First-principles data

According to r2SCAN, Ag1 Al1 La2 S5 (Cmc2₁, no. 36) has a mean Bader charge on silver atoms of 0.44 e, a mean Bader charge on lanthanum atoms of 1.93 e, a mean Bader charge on aluminum atoms of 2.33 e and a mean Bader charge on sulfur atoms of -1.33 e. At the r2SCAN level, Ga4 Ir3 Pd1 (P4/mmm, no. 123) shows a calculated electronic band gap of 0.0 eV. According to r2SCAN, Ga2 Ni3 Pt1 (Cmmm, no. 65) has a Fermi-level density of states of 0.44 per eV per atom. At the r2SCAN level, In1 Mg5 (P-62m, no. 189) shows an Im ε_inter at ħω = 3 eV of 3.3 and an Im ε_inter at ħω = 5 eV of 0.60. According to r2SCAN+rVV10, As3 Ba8 Cl4 P1 (R-3m, no. 166) has a mean Bader basin volume V_Bader of Ba of 30.1 Å³, a mean Bader basin volume V_Bader of As of 46.2 Å³, a mean Bader basin volume V_Bader of P of 43.9 Å³ and a mean Bader basin volume V_Bader of Cl of 36.7 Å³. At the r2SCAN level, Ag1 Fe2 Ti3 (P4/mmm, no. 123) shows a nearest-neighbour Ti–Fe distance of 2.54 angstrom and a nearest-neighbour Ti–Ag distance of 2.90 angstrom. At the r2SCAN level, Au3 Ga4 Ge1 La2 (P-4m2, no. 115) shows a V/N of 21 Å³ per atom. At the r2SCAN level, La2EuRhPt2Pb3 (Amm2) shows a Pb-6s N(E_F) per eV per Pb atom of 0.016 and a Pb-6p N(E_F) per eV per Pb atom of 0.50. According to r2SCAN, In1 La6 Mg5 (Cmmm, no. 65) has a number of 5d electrons per lanthanum atom in filled states of 2.6, a band center ε_5d − E_F of occupied La states of -1.14 eV, a number of 4f electrons per lanthanum atom in filled states of 0.1, a band center ε_4f − E_F of occupied La states of -0.67 eV, a number of 5s electrons per indium atom in filled states of 1.2 and a band center ε_5s − E_F of occupied In states of -5.33 eV. At the r2SCAN level, Au1 Ba4 Sr2 (C2/m, no. 12) shows a formation energy from the elements of -0.3 eV per atom. According to r2SCAN, Ag1 Sn3 Sr2 (Fmmm, no. 69) has a formation energy from the elements of -0.6 eV per atom. According to r2SCAN, Ir1 Ti1 Zn1 (Cmcm, no. 63) has a formation energy from the elements of -0.7 eV per atom. According to r2SCAN+rVV10, C12H8O2N4 (C2/m) has a conduction-band effective mass of 4.70 m0. At the r2SCAN level, Ga5 Mg1 Zn1 (P4/mmm, no. 123) shows a bulk modulus of 60 GPa. At the r2SCAN level, K2 O11 Ta4 (R-3c, no. 167) shows a bulk modulus of 189 GPa. At the r2SCAN+rVV10 level, Br3 In2 Tl1 (P2₁/m, no. 11) shows an energy above the convex hull of 7 meV per atom, an atomisation energy per atom of 2.82 eV per atom, a calculated density of 5.86 g/cm3 and a heat of formation with spin-orbit effects included of -0.773 eV per atom.